Within MACE-MPA-0 (machine-learned potential), monoclinic Pb$_{2}$SnZnTe$_{4}$ (Pm, no. 6) is found to have a polycrystalline shear modulus in the Voigt-Reuss-Hill approximation of 4.97 GPa, an aggregate Young's modulus Y (VRH) of 13.35 GPa, a Voigt-Reuss-Hill Poisson ratio ν$_{VRH}$ of 0.344, an aggregate compressional wave velocity V$_{P}$ of 1.893 km/s, a polycrystalline shear wave velocity of 0.923 km/s and a θ$_{D}$ from elastic constants of 90.66 K. RuAsTe (P21/c) was studied in DFT-PBEsol (remark: without LO-TO splitting), where its highest Γ-point phonon frequency equals 302 cm⁻¹.